Relaxed structures from a DFT study of one Hf atom on free-standing monolayer 1H-TaS2 with O in place of one S of the upper face

They can include metastable forms and reference structures, such as a clean host or a free molecule. Learned potentials proposed many of the starting structures, and made any amorphous part.

A slab (HfOS31Ta16, net moment 2 μB), relaxed in rev-vdW-DF2:
49
Lattice="13.3021 0 0 -6.6511 11.52 0 0 0 17" pbc="T T F"
S 6.635 11.515 6.525
S 3.334 0.001 6.636
S 1.665 2.892 6.638
S 4.983 2.884 6.639
S 11.618 2.895 6.646
S 8.314 8.614 6.647
S 8.318 2.905 6.699
S 9.957 5.75 6.715
S 0.006 5.774 6.691
S 3.32 5.767 6.662
S 6.666 5.767 6.692
S -1.65 8.635 6.693
S 1.68 8.649 6.698
S 4.979 8.636 6.709
S -0.003 11.516 6.67
S 3.314 11.514 6.708
Ta 1.633 0.943 8.143
Ta 11.683 0.968 8.143
Ta 6.684 9.643 8.142
Ta 4.984 0.997 8.217
Ta 8.268 0.985 8.23
Ta -0.001 3.811 8.213
Ta 3.35 3.832 8.219
Ta 6.602 3.826 8.244
Ta 4.981 6.666 8.231
Ta -3.351 9.613 8.21
Ta 0.031 9.615 8.249
Ta 10.007 3.809 8.274
Ta -1.673 6.703 8.258
Ta 1.693 6.732 8.25
Ta 8.306 6.75 8.272
Ta 3.331 9.599 8.28
O 0.119 0.071 9.322
S 3.28 0.019 9.751
S 6.616 0.011 9.798
S -1.601 2.804 9.815
S 1.656 2.835 9.753
S 4.961 2.87 9.814
S 8.294 2.9 9.803
S 0.01 5.741 9.793
S 3.316 5.731 9.809
S 6.652 5.746 9.81
S 9.965 5.757 9.83
S 1.666 8.641 9.839
S -5.025 8.731 9.809
S -1.678 8.658 9.787
S 9.902 0.085 9.864
S 5.029 8.539 9.867
Hf 5.393 10.801 10.475

A slab (HfOS31Ta16, net moment 2 μB), relaxed in rev-vdW-DF2:
49
Lattice="13.3021 0 0 -6.6511 11.52 0 0 0 17" pbc="T T F"
S -6.631 11.508 6.524
S -1.667 2.889 6.645
S 1.694 2.89 6.644
S 8.315 2.879 6.64
S 4.995 8.608 6.644
S 3.316 11.518 6.645
S 4.982 2.893 6.688
S 3.353 5.744 6.705
S -3.319 5.766 6.661
S 0.003 5.771 6.691
S 6.636 5.759 6.688
S -4.974 8.631 6.704
S -1.678 8.648 6.696
S 1.655 8.632 6.691
S -3.311 11.512 6.704
S -0.002 11.511 6.661
Ta 11.686 0.933 8.146
Ta 1.621 0.962 8.143
Ta 6.628 9.635 8.143
Ta 5.042 0.982 8.228
Ta 8.306 0.989 8.216
Ta 0.019 3.8 8.21
Ta 6.689 3.818 8.242
Ta 9.947 3.832 8.216
Ta -1.676 6.728 8.245
Ta 8.321 6.661 8.228
Ta -0.014 9.607 8.245
Ta 3.369 9.603 8.21
Ta 3.312 3.815 8.269
Ta 1.695 6.701 8.255
Ta 5.003 6.744 8.269
Ta -3.321 9.598 8.276
O 13.188 0.066 9.327
S 10.019 0.017 9.744
S 11.645 2.834 9.744
S 6.683 0.006 9.803
S 1.612 2.8 9.813
S 5.006 2.89 9.809
S 8.339 2.865 9.808
S -0.004 5.737 9.786
S 6.651 5.739 9.809
S 9.987 5.729 9.803
S 3.341 5.751 9.833
S -1.661 8.639 9.832
S 1.68 8.654 9.786
S 5.032 8.723 9.812
S 3.405 0.079 9.865
S 8.285 8.531 9.864
Hf -5.386 10.789 10.476

A slab (HfOS31Ta16, net moment 2 μB), relaxed in rev-vdW-DF2:
49
Lattice="13.3021 0 0 -6.6511 11.52 0 0 0 17" pbc="T T F"
Hf 4.932 10.532 6.379
S 0.244 0.136 6.964
S 9.761 0.137 7.283
S 11.615 2.909 7.288
S 5.006 8.391 7.279
S 1.627 8.617 7.303
S 8.329 8.604 7.289
S 3.372 0.049 7.394
S 6.596 0.035 7.403
S 1.724 2.902 7.397
S 4.976 2.882 7.439
S 3.332 5.705 7.395
S 9.951 5.748 7.369
S 0.012 5.767 7.365
S -1.657 8.643 7.369
S 8.263 2.916 7.456
S 6.651 5.708 7.45
Ta 11.732 0.95 8.765
Ta 3.313 9.59 8.828
Ta 6.695 9.687 8.764
Ta 1.613 0.928 8.902
Ta -0.016 3.804 8.896
Ta 10.004 3.834 8.947
Ta -1.682 6.697 8.915
Ta 1.704 6.721 8.919
Ta 8.324 6.738 8.949
Ta -3.365 9.608 8.893
Ta 0.031 9.628 8.917
Ta 4.995 1.002 9.016
Ta 8.225 0.981 9.005
Ta 3.354 3.845 9.017
Ta 6.598 3.816 9.05
Ta 4.965 6.638 9.005
O 6.611 11.501 9.733
S 10.077 0 10.358
S 11.666 2.773 10.435
S 1.693 8.657 10.449
S 5.039 8.734 10.362
S 8.235 8.716 10.433
S 1.612 2.823 10.492
S 0.006 5.749 10.459
S 9.973 5.76 10.51
S -1.675 8.649 10.452
S -3.406 11.511 10.492
S 4.948 2.866 10.621
S 8.351 2.891 10.55
S 3.29 5.781 10.569
S 6.672 5.798 10.557
S -0.013 11.481 10.559

A slab (HfOS31Ta16, net moment 2 μB), relaxed in rev-vdW-DF2:
49
Lattice="13.3021 0 0 -6.6511 11.52 0 0 0 17" pbc="T T F"
Hf 1.74 1.01 6.243
S 6.533 11.449 7.185
S 1.668 3.001 7.524
S -3.221 11.465 7.514
S 6.668 0.005 7.62
S 9.961 0.02 7.607
S 5.002 2.888 7.602
S 8.314 2.895 7.625
S 11.6 2.881 7.57
S -0.006 5.787 7.605
S 3.341 5.773 7.619
S 6.659 5.759 7.622
S 9.959 5.759 7.595
S -1.651 8.623 7.603
S 1.663 8.643 7.628
S 4.999 8.62 7.6
S 8.297 8.611 7.564
Ta 1.589 0.916 9.077
Ta 11.702 0.967 9.114
Ta -0.062 3.839 9.139
Ta -3.359 9.555 9.138
Ta 6.688 9.646 9.111
Ta 5.016 0.99 9.182
Ta 8.311 0.976 9.19
Ta 3.37 3.849 9.186
Ta 6.651 3.841 9.193
Ta 9.984 3.87 9.176
Ta -1.687 6.702 9.171
Ta 1.674 6.7 9.184
Ta 5 6.713 9.19
Ta 8.325 6.723 9.176
Ta -0.017 9.608 9.184
Ta 3.359 9.61 9.162
O 6.619 11.505 9.983
S 3.257 0.005 10.638
S 1.629 2.825 10.635
S 10.044 0.025 10.709
S 11.644 2.818 10.71
S 8.328 2.894 10.746
S -0.006 5.744 10.727
S 6.665 5.774 10.749
S -1.691 8.647 10.728
S 1.678 8.654 10.727
S 5.045 8.692 10.713
S 8.264 8.687 10.715
S 6.646 0.009 10.751
S 4.981 2.875 10.757
S 3.331 5.756 10.755
S 9.968 5.766 10.752

A slab (HfOS31Ta16, net moment 2 μB), relaxed in rev-vdW-DF2:
49
Lattice="13.3021 0 0 -6.6511 11.52 0 0 0 17" pbc="T T F"
Hf -4.941 10.532 6.38
S 13.055 0.143 6.972
S 3.533 0.138 7.281
S 1.684 2.913 7.292
S 8.297 8.39 7.278
S -1.631 8.622 7.313
S 4.97 8.606 7.292
S 6.691 0.036 7.402
S 9.922 0.052 7.409
S 5.03 2.913 7.444
S 11.566 2.9 7.408
S 3.347 5.747 7.365
S 6.643 5.706 7.447
S 9.965 5.706 7.402
S -0.013 5.768 7.374
S 1.649 8.647 7.372
S 8.315 2.88 7.452
Ta 1.568 0.953 8.766
Ta -3.318 9.593 8.832
Ta 6.61 9.685 8.765
Ta 11.695 0.928 8.914
Ta 0.013 3.802 8.9
Ta 3.305 3.84 8.947
Ta -1.699 6.721 8.925
Ta 1.696 6.704 8.92
Ta 4.977 6.739 8.948
Ta -0.018 9.629 8.925
Ta 3.364 9.606 8.9
Ta 5.065 0.989 9.003
Ta 8.285 0.988 9.025
Ta 6.683 3.818 9.05
Ta 9.94 3.848 9.025
Ta 8.328 6.643 9.003
O -6.614 11.498 9.741
S 3.216 0 10.366
S 1.637 2.779 10.436
S -5.044 8.736 10.368
S -1.701 8.662 10.45
S 5.063 8.714 10.436
S -1.624 2.824 10.498
S -0.007 5.751 10.46
S 3.325 5.759 10.516
S 1.666 8.651 10.462
S 3.393 11.514 10.497
S 4.941 2.885 10.561
S 8.337 2.868 10.62
S -3.302 5.787 10.57
S 6.623 5.797 10.559
S -0.013 11.485 10.571

A slab (HfOS31Ta16, net moment 2 μB), relaxed in rev-vdW-DF2:
49
Lattice="13.3021 0 0 -6.6511 11.52 0 0 0 17" pbc="T T F"
S 3.429 10.77 6.102
S 1.52 8.524 7.108
S 5.262 8.546 7.126
S 0.023 0.039 7.309
S 3.495 0.005 7.306
S 1.672 2.867 7.339
S -0.016 5.691 7.292
S 3.375 5.711 7.266
S -4.857 8.592 7.274
S -1.602 8.602 7.286
S 5.051 2.91 7.408
S 10.001 5.66 7.39
S 6.719 5.75 7.382
Ta 9.739 0.989 7.517
S 6.978 0.121 7.554
S 11.515 2.653 7.559
S 8.316 2.938 7.64
Ta 3.362 9.488 8.299
Ta 1.789 0.906 8.825
Ta 1.704 6.679 8.779
Ta 4.994 6.738 8.828
Ta -0.001 9.578 8.842
Ta 6.867 9.629 8.777
Ta 0.004 3.847 8.913
Ta 3.352 3.853 8.9
Ta -1.639 6.68 8.893
Ta 8.391 6.727 8.939
Ta -3.223 9.578 8.871
Ta 5.027 1.008 8.967
Ta 6.592 3.946 9.064
Ta 10.008 3.988 9.164
Hf 12.128 1.023 9.518
Ta 7.91 1.313 9.635
S 3.268 11.487 9.752
O -6.31 11.378 10.022
S 1.825 8.713 10.198
S 4.99 8.856 10.176
S 1.64 2.806 10.437
S 0.086 5.797 10.427
S 3.331 5.829 10.413
S -1.579 8.615 10.44
S -4.932 8.705 10.446
S 6.623 5.953 10.509
S -3.286 11.51 10.458
S 4.93 2.914 10.56
S -3.265 5.913 10.597
S -0.148 11.323 10.705
S -1.61 3.061 10.775
S 8.306 3.224 10.898

A slab (HfOS31Ta16, net moment 2 μB), relaxed in rev-vdW-DF2:
49
Lattice="13.3021 0 0 -6.6511 11.52 0 0 0 17" pbc="T T F"
S 7.009 10.678 5.916
S 3.996 11.281 7.016
Hf -0.259 0.998 7.182
S 4.916 8.376 7.156
S -4.734 8.513 7.308
S -1.707 3.117 7.357
S 1.573 8.665 7.441
S 3.3 5.628 7.494
S 6.697 5.646 7.509
S 0.001 5.778 7.486
S -1.593 8.695 7.537
S 1.569 2.726 7.606
S -3.334 5.798 7.551
S 3.341 0.04 7.724
S 5.058 2.822 7.698
S 6.759 0.098 7.928
S 8.497 2.64 7.906
Ta 6.687 9.519 8.324
Ta 10.434 1.29 8.745
Ta 3.337 9.57 8.776
O 0.182 0.039 8.918
Ta 1.682 6.71 9.03
Ta 4.987 6.689 8.959
Ta -0.045 3.971 9.109
Ta 8.274 6.743 9.057
Ta -1.62 6.774 9.093
Ta -3.269 9.54 9.107
Ta 3.309 3.782 9.158
Ta 6.693 3.885 9.241
Ta 9.981 4.122 9.249
Ta -0.014 9.57 9.213
Ta 4.946 1.011 9.363
Ta 1.903 0.997 9.476
Ta 7.965 1.2 9.922
S 5.132 8.859 10.211
S 8.101 8.857 10.365
S 11.638 2.687 10.456
S 3.345 5.809 10.601
S 1.812 8.666 10.56
S 3.241 11.39 10.563
S 0.027 5.809 10.666
S 6.594 5.924 10.652
S -3.343 5.971 10.743
S -1.685 8.607 10.729
S 1.574 2.944 10.794
S 4.952 2.993 10.812
S -3.355 11.387 10.947
S 8.255 3.212 11.084
S -0.216 11.321 11.053

A slab (HfOS31Ta16, net moment 2 μB), relaxed in rev-vdW-DF2:
49
Lattice="13.3021 0 0 -6.6511 11.52 0 0 0 17" pbc="T T F"
S 6.645 10.606 6.052
Hf 0.006 1.119 7.173
S -4.779 8.52 7.362
S 4.77 8.532 7.369
S -3.302 5.722 7.639
S -0.002 5.696 7.644
S 3.299 5.727 7.64
S 6.653 5.714 7.552
S -1.622 8.62 7.589
S 1.621 8.624 7.593
S 6.646 0.038 7.66
S 3.193 0.057 7.689
S 10.093 0.057 7.692
S 1.675 2.872 7.688
S 4.977 2.888 7.654
S 8.321 2.884 7.656
S 11.625 2.859 7.687
Ta 6.654 9.497 8.465
O 0.002 0.079 9.049
Ta 5.026 6.738 9.088
Ta 8.282 6.738 9.093
Ta -3.269 9.607 9.097
Ta 3.267 9.612 9.107
Ta 4.967 1.014 9.225
Ta 8.33 1.007 9.227
Ta 3.317 3.833 9.246
Ta 9.986 3.827 9.246
Ta 6.649 3.872 9.197
Ta -1.624 6.714 9.195
Ta 1.624 6.724 9.196
Ta -0.005 9.614 9.189
Ta -0.004 3.872 9.291
Ta 1.818 1.095 9.498
Ta 11.483 1.079 9.496
S 5.14 8.834 10.43
S 8.157 8.837 10.428
S 3.377 5.841 10.717
S 6.651 5.837 10.703
S 9.922 5.837 10.72
S -1.697 8.661 10.733
S 1.691 8.663 10.736
S 6.645 0.023 10.755
S 5.011 2.915 10.788
S 8.289 2.912 10.787
S -0.003 5.794 10.81
S -1.682 2.964 10.944
S 1.679 2.975 10.948
S -3.292 11.46 10.859
S 3.281 11.468 10.867

A slab (HfOS31Ta16, net moment 2 μB), relaxed in rev-vdW-DF2:
49
Lattice="13.3021 0 0 -6.6511 11.52 0 0 0 17" pbc="T T F"
S -3.422 10.776 6.106
S -1.521 8.528 7.117
S 8.033 8.553 7.134
S -0.024 0.045 7.319
S 9.815 -0.001 7.319
S 11.629 2.871 7.346
S 0.009 5.702 7.309
S 9.928 5.71 7.273
S 1.599 8.602 7.303
S 4.858 8.59 7.284
S 8.26 2.907 7.419
S 3.296 5.657 7.398
S 6.583 5.745 7.393
Ta 3.519 1.009 7.514
S 6.346 0.105 7.557
S 1.759 2.672 7.568
S 4.976 2.928 7.627
Ta -3.367 9.48 8.31
Ta 11.504 0.911 8.831
Ta -1.72 6.692 8.793
Ta 8.311 6.741 8.834
Ta 6.436 9.636 8.787
Ta -0.011 3.86 8.928
Ta 9.957 3.855 8.911
Ta 1.644 6.676 8.908
Ta 4.907 6.73 8.945
Ta -0.001 9.574 8.86
Ta 3.219 9.569 8.886
Ta 8.262 1.003 8.977
Ta 6.701 3.928 9.064
Ta 3.287 3.983 9.169
Hf 1.154 1.036 9.53
Ta 5.374 1.301 9.614
S -3.291 11.488 9.745
O 6.304 11.374 10.032
S -1.834 8.717 10.217
S -4.997 8.855 10.184
S -3.336 5.83 10.425
S -0.093 5.808 10.44
S 11.662 2.802 10.452
S 6.678 5.939 10.506
S 1.578 8.616 10.457
S 4.934 8.699 10.455
S 3.291 11.506 10.465
S 8.378 2.916 10.562
S 3.268 5.905 10.606
S 0.14 11.334 10.714
S 1.605 3.069 10.788
S 4.996 3.207 10.894

A slab (HfOS31Ta16, net moment 2 μB), relaxed in rev-vdW-DF2:
49
Lattice="13.3021 0 0 -6.6511 11.52 0 0 0 17" pbc="T T F"
S 5.683 10.938 6.133
S -3.839 11.369 6.65
Hf 0.602 1.064 6.652
S -1.477 2.771 6.966
S 8.211 8.524 6.963
S 9.613 0.017 7.14
S 1.792 3.212 7.117
S 9.965 5.679 7.098
S 0.027 5.815 7.143
S 4.864 8.408 7.129
S -1.602 8.667 7.132
S 1.588 8.642 7.232
S 8.191 2.846 7.343
S 6.606 5.664 7.265
S 3.364 5.785 7.297
S 6.407 0.067 7.657
S 4.759 2.539 7.716
Ta 6.513 9.72 8.338
Ta 11.485 0.747 8.419
O 0.324 0.292 8.548
Ta -3.392 9.587 8.467
Ta 2.696 1.301 8.588
Ta 10.029 3.823 8.709
Ta -0.004 3.915 8.702
Ta -1.696 6.69 8.661
Ta 8.355 6.697 8.664
Ta 3.322 9.582 8.698
Ta 1.623 6.729 8.816
Ta 5.016 6.681 8.87
Ta 0.021 9.552 8.899
Ta 8.289 0.997 8.971
Ta 6.589 3.844 8.967
Ta 3.387 4.116 9.014
Ta 5.311 1.156 9.727
S 8.195 8.833 10.01
S 11.746 2.651 10.09
S 1.653 2.83 10.23
S -3.308 5.744 10.248
S -1.798 8.622 10.223
S 5.14 8.801 10.175
S -0.07 5.758 10.309
S -3.265 11.326 10.302
S 3.496 11.493 10.272
S 8.441 2.968 10.416
S 6.778 5.889 10.381
S 1.738 8.633 10.373
S 3.302 5.957 10.532
S 0.274 11.304 10.76
S 5.09 3.19 10.867

A slab (HfOS31Ta16, net moment 2 μB), relaxed in rev-vdW-DF2:
49
Lattice="13.3021 0 0 -6.6511 11.52 0 0 0 17" pbc="T T F"
S 5.788 11.035 6.213
S -3.98 11.17 6.333
S 2.027 3.167 6.702
S -1.429 2.736 6.917
S 8.118 8.477 6.895
S 9.978 5.693 7.044
S 0.001 5.777 6.974
S 4.768 8.423 7.025
S -1.629 8.646 6.961
S 2.87 11.506 7.004
Hf 0.66 1.112 7.15
S 1.531 8.649 7.095
S 3.393 5.786 7.207
S 8.249 2.897 7.256
S 6.616 5.708 7.251
S 6.248 0.135 7.541
S 5.05 2.943 7.622
Ta 3.417 1.233 7.874
Ta -3.398 9.544 8.283
Ta 6.417 9.667 8.291
Ta 11.308 0.75 8.377
Ta 0.152 3.924 8.513
Ta -1.68 6.718 8.563
Ta 1.59 6.706 8.647
Ta 8.372 6.721 8.641
Ta 3.233 9.58 8.596
Ta 10.014 3.837 8.663
Ta -0.033 9.561 8.749
O 13.221 0.082 8.831
Ta 8.244 1.036 8.844
Ta 4.988 6.749 8.799
Ta 3.232 4.058 8.857
Ta 6.809 3.948 8.986
S 1.67 2.183 9.461
Ta 5.487 1.312 9.715
S -5.104 8.886 9.919
S -3.13 11.444 9.867
S -1.51 2.733 9.977
S -1.825 8.649 10.104
S 5.022 8.806 10.134
S -0.04 5.697 10.163
S -3.247 5.776 10.195
S 1.648 8.604 10.236
S 3.387 11.489 10.226
S 8.518 2.926 10.415
S 3.239 5.904 10.371
S 6.759 5.982 10.369
S 0.267 11.265 10.66
S 5.004 3.318 10.787
